DFT results

an O vacancy with added H near the interface of amorphous SiO2 on amorphous InGaZnO4 (model 2), 5.7 Å into the amorphous SiO2 from interface 2
functional: r2SCAN meta-GGA
remark: one site in one model; shallow levels aren't counted; the passivant doesn't stay bonded at the defect; its depth differs with its charge
stable charge with the Fermi level at the VBM of amorphous InGaZnO4: 3 e
stable charge with the Fermi level at the CBM of amorphous InGaZnO4: 1 e

vacant O site with 2 N occupying 2 adjacent O sites, near the amorphous Al2O3/amorphous InGaZnO4 interface, 1.2 Å from interface 1 on the amorphous Al2O3 side
functional: HISS
remark: one site in one model; shallow levels aren't counted; the defect moves or rebonds away from this site; includes a wider rearrangement of the stack
stable charge with the Fermi level at the VBM of amorphous InGaZnO4: 4 e
stable charge with the Fermi level at the CBM of amorphous InGaZnO4: 0.00 e